Computed values

a Ge dangling bond (backed by two Si and one Ge) near the interface of SiO2 on relaxed Si0.75Ge0.25(001), 0.9 Å into the Si0.75Ge0.25 from interface 1, total charge 0, reaction: Ge• + HCl → Ge-Cl + H | r2SCAN meta-GGA (remark: one path at one site in one model; the released atom ends up bonded, not free; an end point may not be fully relaxed; the climb out of an intermediate well exceeds this barrier; more than one step, with one saddle converged; the path dips below its start; not checked against measurements) | forward barrier 0.21 eV
HfO2/SiO2 on a Si(110) substrate, Si dangling bond (backed by three Si, a centre of the Pb family) near the interface, 0.6 Å into the Si from interface 4, the lower (110) face of Si against SiO2, total charge 0, reaction: Si• + H2 → Si-H + H | LC-ωPBE (remark: one path at one site in one model; the released atom ends up bonded, not free; the same calculation in HSE06 missed its lab check) | forward barrier 1.28 eV | reverse barrier 1.40 eV | reaction energy (final less initial state) -0.12 eV
regular Si-O bond near the interface of orthorhombic HfO2(100) on amorphous SiO2, 0.6 Å into the amorphous SiO2 from interface 1, total charge 0, reaction: among the atoms of Si-O + H2O, a step that breaks Hf-O, Hf-O and O-H and forms Hf-O and O-H | HSE06 hybrid DFT (remark: one path at one site in one model; a more direct path may be much lower; not checked against measurements) | forward barrier 1.92 eV | reverse barrier 0.40 eV
V_O near the Al2O3/In0.5Ga0.5As(001) interface (As-terminated In0.5Ga0.5As), 1.8 Å into the amorphous Al2O3 from interface 1, the upper As-terminated (001) face of In0.5Ga0.5As against Al2O3, total charge 0, reaction: the O vacancy + H2 → 2 H on its cations | RPBE (remark: one path at one site in one model; not checked against measurements) | forward barrier 0.16 eV | reverse barrier 1.74 eV | reaction energy (final less initial state) -1.58 eV
near-interfacial V_O in a stack of nitrided SiO2 on the polar basal planes of 4H-SiC, 2.1 Å into the amorphous SiO2 from interface 1, the Si face, (0001), of 4H-SiC against nitrided SiO2, total charge 0, reaction: Si-Si + HF → Si-F + H-Si | r2SCAN+rVV10 (remark: one path at one site in one model; an end point may not be fully relaxed; not checked against measurements) | forward barrier 0.81 eV | reverse barrier 3.28 eV | reaction energy (final less initial state) -2.47 eV
a Ge dangling bond (backed by two Ge and one O) near the interface of HfO2 on Ge(001), 0.4 Å into the Ge from interface 2, the lower (001) face of Ge against HfO2, total charge -1, reaction: Ge-H + H in a bond of the channel → bare Ge + H2 | HSE06 hybrid DFT (remark: one path at one site in one model; the bonds that change differ from those named; may include a change elsewhere in the stack; the reactants have a lower arrangement; not checked against measurements) | forward barrier 0.78 eV
intact Ga–O bond close to the SiO2/polar-face GaN interface, 0.0 Å into the GaN from interface 1, the Ga face, (0001), of GaN against SiO2, total charge 0, reaction: Ga-O + H2 → Ga-H + H-O | HSE06 hybrid DFT (remark: one path at one site in one model; an end point may not be fully relaxed; not checked against measurements) | forward barrier 0.09 eV | reverse barrier 0.99 eV | reaction energy (final less initial state) -0.90 eV
an O vacancy near the interface of amorphous Al2O3 on monolayer WSe2, 5.8 Å into the amorphous Al2O3 from interface 1, total charge +1, reaction: H in the O vacancy → the vacancy + H on a nearby anion | r2SCAN+rVV10 (remark: one path at one site in one model; not checked against measurements) | forward barrier 2.88 eV | reverse barrier 0.05 eV | reaction energy (final less initial state) 2.83 eV
regular Si-O bond near the interface of orthorhombic Hf0.5Zr0.5O2(100) on amorphous SiO2, 0.6 Å into the amorphous SiO2 from interface 1, total charge 0, reaction: among the atoms of Si-O + NH3, a step that breaks Hf-O, Hf-O and N-H and forms Hf-O and O-H | RPBE (remark: one path at one site in one model; a more direct path may be much lower; not checked against measurements) | forward barrier 2.79 eV | reverse barrier 0.24 eV
a regular Si-O bond near the interface of SiO2 on Si0.5Ge0.5(001) strained to Si, 0.8 Å into the amorphous SiO2 from interface 1, total charge 0, reaction: Si-O + H2 → Si-H + H-O | HISS (remark: one path at one site in one model; not checked against measurements) | forward barrier 3.15 eV | reverse barrier 0.80 eV | reaction energy (final less initial state) 2.35 eV
intact Si–O bond close to the SiO2/polar-face Al0.25Ga0.75N interface, 1.6 Å into the amorphous SiO2 from interface 1, the metal face, (0001), of Al0.25Ga0.75N against SiO2, total charge 0, reaction: Si-O + H2O → Si-OH + H-O | r2SCAN+rVV10 (remark: one path at one site in one model; may include a change elsewhere in the stack; not checked against measurements) | forward barrier 1.82 eV | reverse barrier 3.04 eV | reaction energy (final less initial state) -1.22 eV
near-interface oxygen vacancy in a-ZrO2/a-Al2O3, 5.2 Å into the amorphous Al2O3 from interface 1, total charge 0, reaction: the O vacancy + H2 → 2 H on its cations | HSE06 hybrid DFT (remark: one path at one site in one model; not checked against measurements) | forward barrier 0.55 eV | reverse barrier 2.10 eV | reaction energy (final less initial state) -1.55 eV
oxygen vacancy near the SiO2/Si(001) interface, 0.1 Å into the Si from interface 1, total charge 0, reaction: Si-Si + HCl → Si-Cl + H-Si | HSE06 hybrid DFT (remark: one path at one site in one model; not checked against measurements) | forward barrier 1.23 eV | reverse barrier 0.90 eV | reaction energy (final less initial state) 0.34 eV
N vacancy near the heterointerface of Al0.5Ga0.5N grown pseudomorphically on GaN(0001), 1.0 Å into the Al0.5Ga0.5N from interface 1, the Ga face, (0001), of GaN against Al0.5Ga0.5N, total charge +2, reaction: H in the N vacancy → the vacancy + H on a nearby anion | HISS (remark: one path at one site in one model; not checked against measurements) | forward barrier 2.63 eV
Ge dangling bond back-bonded to three Ge atoms near the GeO2/Ge(001) interface, 1.5 Å into the Ge from interface 2, total charge -1, reaction: Ge-H + H in a bond of the channel → bare Ge + H2 | r2SCAN meta-GGA (remark: one path at one site in one model; the bonds that change differ from those named; may include a change elsewhere in the stack; an end point may not be fully relaxed; not checked against measurements) | forward barrier 1.22 eV
an O vacancy near the interface of amorphous SiO2 on monolayer MoS2, 3.2 Å into the amorphous SiO2 from interface 1, total charge 0, reaction: Si-Si + H2O → Si-OH + H-Si | RPBE (remark: one path at one site in one model; an end point may not be fully relaxed; may include a change elsewhere in the stack; the reactants have a lower arrangement; not checked against measurements) | forward barrier 1.18 eV | reaction energy (final less initial state) -1.15 eV
Si2=N• dangling bond near the Si3N4/Si(001) interface, 3.0 Å into the amorphous Si3N4 from interface 1, total charge 0, reaction: N-H + H′2 → N-H′ + HH′ | r2SCAN meta-GGA (remark: one path at one site in one model; not checked against measurements) | forward barrier 2.01 eV
a Si dangling bond (backed by three Si) near the interface of HfO2 on Si(001), 0.6 Å into the Si from interface 1, the upper (001) face of Si against HfO2, total charge 0, reaction: Si-F + H2O → Si-OH + HF | RPBE (remark: one path at one site in one model; the bonds that change differ from those named; an end point may not be fully relaxed; not checked against measurements) | forward barrier 0.70 eV
undercoordinated O with one Al neighbor near the interface of amorphous Al2O3 on monolayer MoS2, 0.9 Å into the amorphous Al2O3 from interface 2, total charge 0, reaction: O-H → bare O + H on a nearby anion | HSE06+D3(BJ) (remark: one path at one site in one model; a route with other bond changes is lower; not checked against measurements) | forward barrier 3.67 eV
oxygen vacancy near the Si4O5N2/Si(001) interface, 4.7 Å into the amorphous Si4O5N2 from interface 1, total charge 0, reaction: among the atoms of Si-Si + HF, a step that breaks F-H and forms Si-H and Si-F | r2SCAN+rVV10 (remark: one path at one site in one model; a more direct path may be much lower; the start is hardly a minimum; may include a change elsewhere in the stack; the reactants have a lower arrangement; not checked against measurements) | forward barrier 0.00 eV
Si₂Ge-back-bonded Ge dangling bond near the interface of SiO2 with strain-free Si0.25Ge0.75(001), 0.9 Å into the Si0.25Ge0.75 from interface 1, total charge -1, reaction: Ge-H + H in a bond of the channel → bare Ge + H2 | r2SCAN meta-GGA (remark: one path at one site in one model; the bonds that change differ from those named; the same calculation in HSE06 missed its lab check) | forward barrier 0.40 eV | reverse barrier 0.81 eV | reaction energy (final less initial state) -0.40 eV
Hf2=O• dangling bond near the a-HfO2/1L WS2 interface, 1.5 Å into the amorphous HfO2 from interface 2, total charge 0, reaction: O-H → bare O + H on a nearby anion | HISS (remark: one path at one site in one model; not checked against measurements) | forward barrier 0.58 eV | reverse barrier 0.22 eV | reaction energy (final less initial state) 0.36 eV
N dangling bond (backed by two Si) near the interface of Si3N4 on GaN(1-100), 3.4 Å into the amorphous Si3N4 from interface 2, total charge 0, reaction: N• + H2 → N-H + H | HSE06 hybrid DFT (remark: one path at one site in one model; the released atom ends up bonded, not free; more than one step, with one saddle converged; not checked against measurements) | forward barrier 0.13 eV
a Si dangling bond (backed by three C) near the interface of Al2O3 on 4H-SiC(0001), 0.8 Å into the 4H-SiC from interface 1, the Si face, (0001), of 4H-SiC against Al2O3, total charge 0, reaction: Si-H → H in one of that atom's back bonds | HISS (remark: one path at one site in one model; the same calculation in HSE06 missed its lab check) | forward barrier 3.60 eV | reverse barrier 0.24 eV | reaction energy (final less initial state) 3.37 eV
Si DB with Si_2O backbonding near the Al2O3/Si(001) interface, 0.6 Å into the Si from interface 1, the upper (001) face of Si against Al2O3, total charge 0, reaction: Si-H → bare Si + H on a nearby anion | r2SCAN meta-GGA (remark: one path at one site in one model; the same calculation in HSE06 missed its lab check) | forward barrier 1.92 eV
an As dangling bond (backed by two Ga) near the interface of Al2O3 on As-terminated GaAs(001), 0.7 Å into the GaAs from interface 1, the upper As-terminated (001) face of GaAs against Al2O3, total charge 0, reaction: As-H → H in one of that atom's back bonds | RPBE (remark: one path at one site in one model; the bonds that change differ from those named; not checked against measurements) | forward barrier 1.70 eV
O-vacancy defect close to the Al2O3 (amorphous)/ZnO(11-20) heterointerface, 3.8 Å into the ZnO from interface 1, total charge 0, reaction: the O vacancy + H2 → 2 H on its cations | HSE06 hybrid DFT (remark: one path at one site in one model; not checked against measurements) | forward barrier 0.35 eV | reverse barrier 1.69 eV | reaction energy (final less initial state) -1.34 eV
regular La–O bond near the interface between amorphous HfO2 and amorphous La2O3 on top of it, 0.9 Å into the amorphous HfO2 from interface 1, total charge 0, reaction: La-O + H2 → La-H + H-O | r2SCAN+rVV10 (remark: one path at one site in one model; the H2 is bound to the site; not checked against measurements) | forward barrier 0.45 eV | reverse barrier 0.29 eV | reaction energy (final less initial state) 0.16 eV